| Compound | System | Method | Remark | Result |
|---|---|---|---|---|
| (111) surface of silicon with one F atop every top-layer Si atom | etch step (*Si)3Si• + HBr(g) → (*Si)3SiBr + H(g) (the dangling bond taking Br from HBr), A = 1.15 nm² per surface cell | HSE06-D3(BJ)//r2SCAN+rVV10 with a CCSD(T) cluster correction | not checked against measurements | energy of adsorption before the reaction step (negative if bound) -0.26 eV; energy of reaction between the separated reactants and the separated products 0.27 eV; ΔE from separated reactants to adsorbed products, prior to desorption 0.27 eV; energy of the desorbed gaseous product relative to its adsorbed state -0.01 eV |
| α-cristobalite SiO2(101) with 4.9 single silanols per nm² | etch step (*O)3SiCl + Cl2(g) → (*O)2SiCl2 + *OCl (Cl2 breaking the Si-O back bond), 1.63 nm² cell | HSE06-D3(BJ)//r2SCAN+rVV10 with a ωB97M-V cluster correction | not checked against measurements | energy change on adsorption of the intact reactant (negative if bound) -0.35 eV; product energy minus the sum of the isolated reactant energies 2.12 eV |